Calculated properties

Na2CaP4O12 in P4/nbm, (001) surface
functional: r²SCAN
γ_surf: 0.76 J/m²